1. rhombohedral Ta-W compound Ta$_6$W in R$\bar{3}$: PET-OMAD-S (machine-learned potential) B$_0$ 187 GPa
2. Mg5SnS4Te2 in P3m1: MS0 electron effective mass m* 1.08 m_e
3. hexagonal Sb2Te in P-3m1, +4.5% shear strain between [11-20] and [1-100]: vdW-DF-cx electronic DOS in a window of about ±0.2 eV centered on the Fermi energy 0.088 states/eV per atom
4. orthorhombic Pt-Zn compound Pt$_5$Zn$_3$ in Pbam, on the lattice of Pt5Al3: PET-OMAD-S (machine-learned potential) B$_0$ 196 GPa